Computed values

Calculations on Y on Hf's site in monoclinic HfO2 (P21/c) (charge 0, spin 1/2, about C1 symmetry, nucleus: Hf with 7 O at 2.04 to 2.22 Å, 2.14 Å from the atom with the most spin, mean of 2 alike) with HSE06 hybrid DFT (remark: a lower, rearranged state exists; the isotropic part lacks core polarization) yield a smallest-magnitude principal value of the ¹⁷⁷Hf hyperfine tensor of -16.3 MHz, a principal component of A(¹⁷⁷Hf) with the second-largest magnitude of -17.5 MHz and a hafnium-177 hyperfine interaction tensor eigenvalue farthest from zero of -19.1 MHz.
With HSE06 hybrid DFT, we obtain for a La(Hf) center in ordered Hf0.5Zr0.5O2 (Pc, No. 7) (polar orthorhombic phase, Hf and Zr in alternate (001) planes, charge 0, spin 1/2, about C1 symmetry, nucleus: Hf with 7 O at 2.09 to 2.20 Å, 2.13 Å from the atom with the most spin) (remark: a lower, rearranged state exists; the defect's images may have set the spin's place; the isotropic part lacks core polarization) a smallest-magnitude principal value of the ¹⁷⁷Hf hyperfine tensor of -15.3 MHz, a principal component of A(¹⁷⁷Hf) with the second-largest magnitude of -15.5 MHz and a hafnium-177 hyperfine interaction tensor eigenvalue farthest from zero of -17.0 MHz.
With HSE06 hybrid DFT, we obtain for a H(i) center in hafnium(IV) silicate (I41/amd, No. 141) (charge 0, spin 1/2, about C2 symmetry, nucleus: Hf with 8 O at 2.11 to 2.29 Å, 2.87 Å from the atom with the most spin, mean of 2 alike) (remark: this charge is never the stable one; the isotropic part lacks core polarization) a smallest-magnitude principal value of the ¹⁷⁷Hf hyperfine tensor of -3.14 MHz, a principal component of A(¹⁷⁷Hf) with the second-largest magnitude of -3.18 MHz and a hafnium-177 hyperfine interaction tensor eigenvalue farthest from zero of -3.37 MHz.